Simulation summary

Calculations on Si<sub>3</sub>Ge:Sn (P-4m2, [Sn] = 7.5×10²⁰ cm⁻³, 2.08% of Si sites) (ordered alloy, periodic array of neutral dopants, site beside 2 Si and 2 Ge, at the undoped r2SCAN lattice, site symmetry mm2, no spin-orbit coupling) with HSE06 on r2SCAN geometries (remark: not checked against measurements; another form is close in energy, and other methods may prefer it) yield an E<sub>V</sub>(doped) − E<sub>V</sub>(undoped) with the host cores aligned of 0.029 eV, a Bloch character retained by the valence band edge of 98 %, a Sn-projected weight of the valence-band edge of 3.3 %, an energy shift of the bottom of the conduction band on doping, with the cores of the host atoms lined up of 0.001 eV, an unfolded spectral weight of the conduction band minimum of 99 % and a projection of the CBM state onto Sn of 1.8 %.
Calculations on In<sub>2</sub>O<sub>3</sub> (Ia-3) doped on In sites at an atomic ratio Mo/(Mo + In) = 6.25% (1.9×10²¹ cm⁻³) (dopants: neutral and periodic, site neighbors: 6 O, lattice: undoped r2SCAN, site symmetry: -3, SOC: off) with TASK on r2SCAN geometries (remark: not checked against measurements; another form is close in energy, and other methods may prefer it) yield an E<sub>V</sub>(doped) − E<sub>V</sub>(undoped) with the host cores aligned of -0.047 eV, a Bloch character retained by the valence band edge of 85 %, a Mo-projected weight of the valence-band edge of 0.5 % and an exchange splitting of the valence band maximum (minority minus majority spin) of 0.019 eV.
Calculations on 4H-SiC (P63mc) with Bi on 1.56% of the Si sites (7.6×10²⁰ cm⁻³) (periodic array of neutral dopants, site beside 4 C (quasi-cubic), at the undoped r2SCAN lattice, site symmetry 3m, no spin-orbit coupling) with r2SCAN meta-GGA (remark: not checked against measurements; another form is close in energy, and other methods may prefer it; its carriers are neither clearly free nor bound) yield an E<sub>V</sub>(doped) − E<sub>V</sub>(undoped) with the host cores aligned of -0.016 eV, a Bloch character retained by the valence band edge of 97 % and a Bi-projected weight of the valence-band edge of 0.8 %.
With HSE06 on r2SCAN geometries, we obtain for InGaZnO4 (R3m) with Mg on 11.1% of the Zn sites (1.4×10²¹ cm⁻³) (crystal with Ga and Zn in separate layers, periodic array of neutral dopants, at the undoped r2SCAN lattice, no spin-orbit coupling) (remark: not checked against measurements) an E<sub>V</sub>(doped) − E<sub>V</sub>(undoped) with the host cores aligned of -0.057 eV, a Bloch character retained by the valence band edge of 92 %, a Mg-projected weight of the valence-band edge of 0.2 %, an energy shift of the bottom of the conduction band on doping, with the cores of the host atoms lined up of 0.034 eV, an unfolded spectral weight of the conduction band minimum of 100 % and a projection of the CBM state onto Mg of 0.4 %.
With LAK on r2SCAN geometries, we obtain for C2/m β-Ga<sub>2</sub>O<sub>3</sub> with 2.5% In substitution on the Ga sublattice (9.5×10²⁰ dopants/cm³) (periodic neutral impurity centers, 6 O in the first coordination shell, pristine r2SCAN lattice vectors, non-SOC calculation) (remark: not checked against measurements) an E<sub>V</sub>(doped) − E<sub>V</sub>(undoped) with the host cores aligned of -0.008 eV, a Bloch character retained by the valence band edge of 99 %, an In-projected weight of the valence-band edge of 0.3 %, an energy shift of the bottom of the conduction band on doping, with the cores of the host atoms lined up of 0.013 eV, an unfolded spectral weight of the conduction band minimum of 100 % and a projection of the CBM state onto In of 2.2 %.
Calculations on Ti-doped InGaZnO<sub>4</sub> (R3m, 4% of Ga sites, 4.9×10²⁰ cm⁻³) (host crystal with unmixed Ga and Zn layers at its undoped r2SCAN lattice constants, regularly spaced neutral dopants, without spin-orbit effects) with r2SCAN meta-GGA (remark: not checked against measurements) yield an E<sub>V</sub>(doped) − E<sub>V</sub>(undoped) with the host cores aligned of -0.019 eV, a Bloch character retained by the valence band edge of 96 %, a Ti-projected weight of the valence-band edge of 0.1 %, an energy shift of the bottom of the conduction band on doping, with the cores of the host atoms lined up of 0.024 eV, an unfolded spectral weight of the conduction band minimum of 99 % and a projection of the CBM state onto Ti of 0.3 %.
Calculations on InAs (F-43m) with a substitutional sulfur concentration of 1.1×10²¹ cm⁻³ (6.25% of the arsenic sublattice) (periodically arranged neutral impurities, cell dimensions from r2SCAN+rVV10 for the undoped crystal, no spin-orbit interaction) with TASK on r2SCAN geometries (remark: not checked against measurements) yield an E<sub>V</sub>(doped) − E<sub>V</sub>(undoped) with the host cores aligned of -0.140 eV, a Bloch character retained by the valence band edge of 95 %, a S-projected weight of the valence-band edge of 2.1 %, an energy shift of the bottom of the conduction band on doping, with the cores of the host atoms lined up of -0.195 eV, an unfolded spectral weight of the conduction band minimum of 98 % and a projection of the CBM state onto S of 2.9 %.
Calculations on Ta-doped InGaZnO<sub>4</sub> (R3m, 11.1% of Ga sites substituted, 1.4×10²¹ cm⁻³) (host crystal with unmixed Ga and Zn layers at its undoped r2SCAN lattice constants, regularly spaced neutral dopants, without spin-orbit effects) with LAK on r2SCAN geometries (remark: not checked against measurements) yield an E<sub>V</sub>(doped) − E<sub>V</sub>(undoped) with the host cores aligned of -0.108 eV, a Bloch character retained by the valence band edge of 91 %, a Ta-projected weight of the valence-band edge of 0.2 %, an energy shift of the bottom of the conduction band on doping, with the cores of the host atoms lined up of -0.010 eV, an unfolded spectral weight of the conduction band minimum of 99 % and a projection of the CBM state onto Ta of 1.2 %.
With LAK on r2SCAN geometries, we obtain for substitutional Ge_(1−x)Te_x (Fd-3m, x = 3.12%, [Te] = 1.4×10²¹ cm⁻³) (periodically repeated neutral dopants, lattice constants fixed at the undoped r2SCAN values, no SOC, L-point conduction band edge) (remark: not checked against measurements) an E<sub>V</sub>(doped) − E<sub>V</sub>(undoped) with the host cores aligned of -0.178 eV, a Bloch character retained by the valence band edge of 96 %, a Te-projected weight of the valence-band edge of 4.6 %, an energy shift of the bottom of the conduction band on doping, with the cores of the host atoms lined up of -0.199 eV, an unfolded spectral weight of the conduction band minimum of 96 % and a projection of the CBM state onto Te of 4.1 %.
Calculations on hexagonal ZnO (P63mc) with Br substituting for 2.78% of the O atoms (1.2×10²¹ cm⁻³) (periodically repeated neutral dopants, lattice constants fixed at the undoped r2SCAN values, no SOC) with LAK on r2SCAN geometries (remark: not checked against measurements) yield an E<sub>V</sub>(doped) − E<sub>V</sub>(undoped) with the host cores aligned of 0.001 eV, a Bloch character retained by the valence band edge of 91 %, a Br-projected weight of the valence-band edge of 0.4 %, an energy shift of the bottom of the conduction band on doping, with the cores of the host atoms lined up of 0.027 eV, an unfolded spectral weight of the conduction band minimum of 97 % and a projection of the CBM state onto Br of 0.9 %.
Calculations on InAs (F-43m) with Si on 1.56% of the As sites (2.8×10²⁰ cm⁻³) (periodic array of neutral dopants, at the undoped r2SCAN+rVV10 lattice, no spin-orbit coupling) with r2SCAN meta-GGA (remark: not checked against measurements) yield an E<sub>V</sub>(doped) − E<sub>V</sub>(undoped) with the host cores aligned of 0.059 eV, a Bloch character retained by the valence band edge of 94 %, a Si-projected weight of the valence-band edge of 2.9 %, an energy shift of the bottom of the conduction band on doping, with the cores of the host atoms lined up of 0.049 eV, an unfolded spectral weight of the conduction band minimum of 99 % and a projection of the CBM state onto Si of 0.6 %.
Calculations on ZnO (P63mc) with Sc on 6.25% of the Zn sites (2.6×10²¹ cm⁻³) (periodic array of neutral dopants, at the undoped r2SCAN lattice, no spin-orbit coupling) with LAK on r2SCAN geometries (remark: not checked against measurements) yield an E<sub>V</sub>(doped) − E<sub>V</sub>(undoped) with the host cores aligned of -0.015 eV, a Bloch character retained by the valence band edge of 75 %, a Sc-projected weight of the valence-band edge of 0.1 %, an energy shift of the bottom of the conduction band on doping, with the cores of the host atoms lined up of 0.036 eV, an unfolded spectral weight of the conduction band minimum of 97 % and a projection of the CBM state onto Sc of 2.4 %.